Calculated properties

Compound	Symmetry	System	Method	Remark	Result
Cl loss from adsorbed AlCl₃ to give AlCl₂* and Cl* on the Al/Ir termination of IrAl(110) after preadsorption of 9.8 F atoms nm⁻²	-	1.02 nm² surface supercell	harmonic transition-state theory on optB88-vdW//rev-vdW-DF2	the same calculation in rev-vdW-DF2 missed its lab check on clean surfaces' barriers; the layer has a lower arrangement that the search missed; the surface itself rearranges; counts from the reactant's rearranged layer; the search may have missed a lower arrangement of the layer; may include a further rebuilding of the surface; any barrier to entering the layer is left out; may be too fast, as any rise to the separated fragments isn't counted	log10 of the reactive uptake coefficient at 300 °C, excluding site blocking by the layer 0.0
a Ga dangling bond (backed by three N) with added SH near the interface of Al2SiO5 on GaN(0001)	-	0.8 Å into the GaN from interface 1, the Ga face, (0001), of GaN against Al2SiO5	TASK	one site in one model; shallow levels aren't counted; a lower structure may be missing; the passivant also bonds to other atoms; a nearby site is lower; a lower state of another sort isn't counted; includes a wider rearrangement of the stack; its depth differs with its charge	q(EF = E_VBM), GaN 2 e; equilibrium charge state with EF at the conduction band edge of GaN 0.00 e
the reactant complex of the gas-phase protolysis InFI2 + HI → InI3 + HF	-	singlet	ωB97X-D3(BJ)	-	relative entropy at 298 K and 1 bar (vs. separated reactants) -125.6 J/(mol K); net charge of the first reactant fragment from Hirshfeld population analysis -0.27 e
amorphous indium zinc oxide with an atomic In:Zn ratio of 1:2	-	O atom (bonded to 3 In at 2.07 to 2.19 Å), no defects, quench #6	HSE06 on r²SCAN geometries	such values missed their lab check; a learned potential made the glass	¹⁷O C_Q 4.92 MHz
bixbyite indium sesquioxide	-	N-N pair (N_O–N_O), charge +2, spin 1, about C2 symmetry, nucleus: In with 5 O at 2.11 to 2.20 Å and 1 N at 2.47 Å, 2.47 Å from the atom with the most spin, mean of 2 alike	DD-PBE0 on HSE06 geometries	-	indium-115 quadrupole coupling constant eQV_zz/h 244 MHz; net unpaired spin inside the atomic Voronoi polyhedron 0.028 electrons
diffusion of the interstitial N along the coincidence interface of Al3Sc(111) with N-terminated TiN(111)	-	matched at 1:4 surface cells, rotated by 0°, TiN strained by -3.4% and -3.4%	RPBE	the same calculation in r2SCAN missed its lab check; an idealized interface	migration activation energy Ea,m parallel to [101̄] 0.26 eV; migration activation energy Ea,m parallel to [1̄21̄] 0.26 eV; lowest-direction migration energy relative to bulk -0.64 eV; migration barrier in the easiest direction minus the bulk's, plus the segregation energy -0.82 eV
zinc-blende gallium(III) phosphide	-	Ag-on-Ga substitution (Ag_Ga), total spin moment of 1 μB in the -1 charge state and 0 μB in the -2 charge state	DD-r²SCAN	such values missed their lab check	spectral width of the emission at T = 0 K (e⁻ capture, initial q = -1) 0.13 eV; spectral width of the emission at T = 0 K (h⁺ capture, initial q = -2) 0.12 eV
monoclinic zirconium oxide	No. 14	Ga-Ta pair (Ga_Zr–Ta_Zr), charge +1, spin 1/2, about C1 symmetry, nucleus: Zr with 7 O at 2.04 to 2.27 Å, 2.27 Å from the atom with the most spin	DD-PBE0 on HSE06 geometries	a lower, rearranged state exists; the isotropic part is numerically unsure by about 3 MHz; the isotropic part lacks core polarization	isotropic hyperfine parameter a for zirconium-91 8.99 MHz
hexagonal lanthanum(III) oxide	-	interstitial Co (Coᵢ) diffusion, path: the lowest for long-range travel within one plane, charge +1	GGA-PBEsol	the supercell may bias an open shell's anisotropy; not checked against measurements	rate of change of the diffusion barrier with equibiaxial tensile strain in the (001) plane -84 meV/%; smallest signed change in migration barrier per unit tensile strain over all orientations, uniaxial stress along [100] -40 meV/%; upper limit over orientations of the slope of hopping barrier versus tensile strain, uniaxial loading along [100] 28 meV/%
hydrolysis of the silicon-oxygen (Si-O) bond of the SiO₂ model cluster Si(OSiH₃)₃-OH in water, promoted by ethanoic acid	-	3 added explicit waters, c(etchant) = 1 mol/L, along the associative path	ωB97M-V/SMD//B3LYP-D4	this method missed its lab check; the change with temperature is unreliable	Gibbs energy of activation at 80 °C taken as the largest increase from the reactants or any preceding minimum 84.7 kJ mol⁻¹; log10(k_Eyring/s⁻¹) per bond at 80 °C with 1 mol/L etchant 0.3
amorphous In-Ga-Zn oxide (In:Ga:Zn = 1:4:1)	-	H that isn't a hydroxyl's at an O vacancy holding one H (charge 0; with one electron trapped on metals)	LAK on r²SCAN geometries	not checked against measurements; a learned potential made the glass; such forms are almost never the stable ones; most sites may ionize in a larger cell; some sites aren't minima in HSE06; some sites have a separate and much higher structure than the next lower charge's	mean ¹H A_iso over 21 sites 71 MHz; ¹H isotropic hyperfine coupling a_iso (lowest of 21 sites) -43 MHz; maximum isotropic ¹H hyperfine coupling constant over 21 sites 593 MHz; 1σ spread in A_iso(¹H) across 21 sites 139 MHz; ⟨A_iso⟩ for ¹H over the 4 sites bonded to 1 Ga 35 MHz; ⟨A_iso⟩ for ¹H over the 9 sites bonded to 2 Ga 87 MHz
Ba:ZrO₂ in the antipolar Pbca phase, 6.25 cation% Ba, with compensating V_O on 3.12% of O sites	-	Zr₃₀Ba₂O₆₂ SQS supercell, one configuration, matched to the polar phase's (111) plane at -2% biaxial strain, own lowest-energy orientation	HSE06 on r²SCAN+rVV10 geometries	not checked against measurements	ΔE_HOMO relative to the polar Pca2_1 film, aligned at the anions -0.12 eV; anion-aligned conduction band edge, with the polar Pca21 film's conduction band edge as zero 0.01 eV
interstitial H in a non-crystalline Ga-Sn-Zn mixed oxide (Ga:Sn:Zn = 1:2:4 by moles of metal)	-	-	DD-PBE0	a learned potential made the glass; leaves out levels buried in the valence band	σ(occupied KS H level) over sites, q = -1 0.34 eV
bare Pd(111)	-	Mo atom (in C5MoO5; bonded to 4 C and O, and to 2 Pd of the surface) of reacted Mo(CO)6 (split into C5MoO5 (on Pd) and CO (on Pd)), coverage 0.95 per nm²	PBEsol ΔSCF on r²SCAN+rVV10 geometries	its lab check passed, but had no case like this; its calibration, in a metal, may not carry over; other products may be lower; less sure for a transition metal in a compound	Mo 3d5/2 core-level binding energy relative to EF (calibrated against one experimental peak) 227.62 eV
amorphous In-Ga-Zn-O (In:Ga:Zn = 5:1:3)	-	Zn atom (bonded to 5 O; to 4 O without the defect; 2.56 Å from the defect) at interstitial H (charge +1; as a hydroxyl; nearest metals Zn at 2.6 Å, In at 2.6 Å, In at 2.7 Å, In at 2.7 Å and In at 2.8 Å)	r2SCAN meta-GGA	not checked against measurements; a learned potential made the glass; without the cell's charged background, about 0.2 eV higher per unit of positive charge; with the core hole its sign may differ	initial-state chemical shift of the Zn 1s binding energy from its mean in the defect-free film 0.28 eV; Zn 1s BE shift (initial state only, same atom, defective minus pristine) 0.07 eV
α-cristobalite SiO₂(101) with a single-silanol density of 4.9 nm⁻²	-	band of the umbrella of CH3 bonded to C (mixed with the bend of CH bonded to two C and O; 5 modes per cell) at the reacting site after the step O-SiMe3* + [AlMe2(OiPr)]2 → O-Al2Me3(OiPr)2* + SiMe4 (earlier: SiMe3(NMe2) binds at O-H and loses NMe2 as HNMe2), 1.6 nm² supercell	r²SCAN+rVV10	such values missed their lab check in r2SCAN+rVV10; the product may have lower forms	harmonic vibrational frequency (intensity-weighted average) 1396 cm^-1
reaction N2H4* → 2 NH2* on Rh(211) precovered with 1.7 hfac per nm²	-	1.78 nm² cell, hfac: hexafluoroacetylacetonate	r²SCAN+rVV10//rev-vdW-DF2	not checked against measurements; the layer rearranges into a higher form than its reference, and a lower one may exist; the layer has a lower arrangement that the search missed; the search may have missed a lower arrangement of the layer; the slab's lower magnetic state isn't used	energy of reaction with all species adsorbed separately -1.68 eV
acid hydrolysis of the Sn–O bond in the SnO₂ cluster model Sn(OH)₃-OSn(OH)₃ by aqueous H₃O⁺	-	2 more waters included explicitly, 1 mol dm⁻³ etchant, proceeds by hydrolysis	r²SCAN-D4/SMD//B3LYP-D4	this method missed its lab check; the change with temperature is unreliable; rough, as its top isn't a saddle; the metal has fewer neighbors than in many solids, so may react far more easily than its film; the metal may hold too few waters; ωB97M-V's barriers on metals are below measured ones; forms with a further bridge, which can be much lower, were left out	log10(k_Eyring/s⁻¹) per bond at 80 °C with 1 mol/L etchant 6.1; log10(k_Eyring/s⁻¹) per bond at 160 °C with 1 mol/L etchant 7.4
amorphous In-Ga oxide (In:Ga = 1:5)	-	O atom (bonded to 3 Ga; 2.96 Å from the defect) at an O vacancy (charge 0; the missing O was bonded to 1 In and 2 Ga; nearest metals Ga at 1.3 Å, Ga at 1.4 Å, In at 2.6 Å, Ga at 3.3 Å and In at 3.7 Å)	HSE06 on r²SCAN geometries	such values missed their lab check; a learned potential made the glass	¹⁷O C_Q 5.80 MHz
wurtzite zinc(II) oxide	-	Cu-S pair (Cu_Zn–S_O), charge +2, spin 1/2, about C1 symmetry, nucleus: Zn with 4 O at 1.91 to 2.03 Å and 1 Cu at 2.59 Å, 2.59 Å from the atom with the most spin	HSE06 hybrid DFT	the sign means little, as η is near 1	⁶⁷Zn electric quadrupole coupling e²qQ/h 15.7 MHz; asymmetry parameter η 0.98
amorphous In-Ga oxide (In:Ga = 1:2)	-	O atom (bonded to 3 Ga at 1.89 to 1.96 Å), defect-free, quenched sample 4	r2SCAN meta-GGA	such values missed their lab check; a learned potential made the glass	¹⁷O C_Q 5.87 MHz; electric field gradient asymmetry parameter 0.37
SiH₂CH₃ adsorbed on (111)-oriented, Ni/Si-terminated NiSi after prior adsorption of 5.2 CH₃ per nm²	-	1.16 nm² surface supercell	RPBE//rev-vdW-DF2	the same calculation in rev-vdW-DF2 missed its lab check on clean surfaces	formation energy w.r.t. CH₄(g) + SiH₄(g) + H₂(g) 0.90 eV; change in E_ads with respect to the pristine surface (positive = less strongly bound) 1.05 eV
Al(C₂H₄)(C₂H₅)₂ + HBr abstraction channel of the gas-phase Br + Al(C₂H₅)₃ reaction	-	-	transition-state theory with Eckart tunneling on PBE0-D3(BJ)//ωB97X-D3(BJ)	overstated, as the saddle lies below the reactants; the pair may be trapped as a complex	log10 of the bimolecular rate constant in cm³/(molecule·s) at 100 °C (high-pressure limit) -9.7; log10 of the bimolecular rate constant in cm³/(molecule·s) at 200 °C (high-pressure limit) -10.1; log10 of the bimolecular rate constant in cm³/(molecule·s) at 300 °C (high-pressure limit) -10.4; log10 of the bimolecular rate constant in cm³/(molecule·s) at 400 °C (high-pressure limit) -10.6
amorphous In-Ga-Zn-O (In:Ga:Zn = 3:1:1)	-	In atom (bonded to 5 O at 2.01 to 2.21 Å), no defects, quench #6	r2SCAN meta-GGA	such values missed their lab check, which had only other elements; a learned potential made the glass; the sign means little, as η is near 1	C_Q(¹¹⁵In) 243 MHz; electric field gradient asymmetry parameter 0.97
Si2N2O	Cmc21	B on Si's site next to N on O's site, charge +1, spin 1/2, about C1 symmetry, nucleus: N with 3 Si at 1.66 to 1.75 Å, 2.99 Å from the atom with the most spin	HSE06 hybrid DFT	-	principal component of A(¹⁴N) with the smallest absolute value 0.53 MHz; ¹⁴N HFC principal value Aii (second largest in magnitude) 0.66 MHz; ¹⁴N hyperfine A-tensor eigenvalue with the largest absolute value 3.17 MHz; core-polarization contribution to the ¹⁴N isotropic hyperfine coupling constant -0.72 MHz
diamond(100)-(2×1), with one H on each dimer atom	-	etch step (*C)2(*CH)CH + H(g) → (*C)(*CH)CH2 + *C• (H• breaking the C-C back bond), 1.01 nm² cell	r²SCAN+rVV10	-	zero-point energy correction to the activation barrier, relative to the adsorbed state 0.07 eV; zero-point vibrational energy correction to the TS energy, with separated reactants as the zero of energy 0.08 eV; zero-point energy change upon adsorption prior to reaction 0.01 eV; ZPVE correction to ΔE_rxn (product relative to separated reactants) 0.28 eV
Al₂O₃/Si(001) interface	-	O atom (bonded to 1 Si at 1.67 Å and 1 Al at 1.85 Å with an angle of 134°; 3.7 Å from the defect's centre; 0.2 Å into the amorphous Al2O3 from the interface) at interstitial H (charge -1; 0.9 Å into the Si from the interface) in a stack	HSE06 ΔSCF	atoms' shifts narrowly missed their lab check; one small model of the interface	EB(O 1s, with defect) − EB(O 1s, same atom without defect) -1.68 eV
α-AlF3(01-12) at its sixfold site	-	reaction Al(THF)2* + 3 F* → Al vacancy + AlF3(THF)2(g) at a top Al atom (originally bonded to 6 F), 1.92 nm² cell	HSE06-D3(BJ)//r²SCAN+rVV10	not checked against measurements; a state may be metastable	energy to desorb the etch product 4.74 eV
Ru(acac)2(CO)₂* -> Ru(CH₃C(O)CHC(CH₂)O)(acac)(CO)₂* + H* on Ru(101̄5), B precoverage 10.6 per nm²	-	1.69 nm² cell, acac: acetylacetonate	r²SCAN+rVV10//rev-vdW-DF2	the same calculation in rev-vdW-DF2 missed its lab check on clean surfaces' barriers; the surface itself rearranges; the search may have missed a lower arrangement of the layer	forward activation barrier from the adsorbed reactant 0.42 eV
polar o-HfO₂ co-doped with cation-site Y (3.12%) and anion-site F (1.56%)	-	cell and ions relaxed to zero stress, single Hf₃₁YO₆₃F SQS cell	DFT-LDA	not checked against measurements	polycrystalline bulk modulus in the Hill approximation 236 GPa; modulus of rigidity (Hill average) 118 GPa
near-interface V_O at the 4H-SiC(0001)/Al₂O₃ interface	-	0.5 Å into the amorphous Al2O3 from interface 2, the C face, (000-1), of 4H-SiC against Al2O3, total charge +1, reaction: H in the O vacancy → the vacancy + H on a nearby anion	HISS + transition-state theory with a kT/h prefactor	one path at one site in one model; the products have a lower arrangement; not checked against measurements	log10 of the reverse-reaction rate per second with zero-point vibrational energy correction, 125 °C 6.7; log10 of the reverse-reaction rate per second with zero-point vibrational energy correction, 400 °C 9.5
rutile germanium oxide	No. 136	Mn-on-Ge substitution (Mn_Ge), charge -1, spin 2, about D2h symmetry, nucleus: O with 3 Ge at 1.84 to 1.90 Å, 4.4 Å from the atom with the most spin, mean of 2 alike	HSE06 hybrid DFT	-	isotropic ¹⁷O hyperfine constant A_iso -2.83 MHz; ¹⁷O anisotropic hfi parameter (A∥ − a)/2 -0.23 MHz; ¹⁷O quadrupolar coupling constant CQ 7.57 MHz; asymmetry parameter η 0.07; net unpaired spin inside the atomic Voronoi polyhedron 0.004 electrons; local s-channel spin population (PAW-sphere projection) 0.001 electrons